First-principles data

Tl3SbTe3 (space group R3m) by hybrid DFT (HSE06) => calculated band gap 0.84 eV
monoclinic AsNTeO7 (space group C2) by r2SCAN+D4 => calculated band gap 2.22 eV
orthorhombic Li3NbO4 (space group Pmn21) by hybrid DFT (HSE06) => calculated band gap 7.12 eV
orthorhombic YB3O6 (space group Ibam) by r2SCAN+rVV10 => calculated band gap 5.63 eV
monoclinic KSbP2Se6 (space group P21) by hybrid DFT (HSE06) => calculated band gap 2.59 eV
tetragonal AgSrTeF (space group P4/nmm) by r2SCAN+rVV10 => calculated band gap 1.88 eV
tetragonal Y3Ni4B4C3 (space group I4/mmm) by r2SCAN+rVV10 => calculated band gap 0.00 eV
Nb2O5 (space group C2) by hybrid DFT (HSE06) => calculated band gap 3.69 eV [expt.: Nb2O5 (phase not stated): band gap = 3.49 eV (approximate)]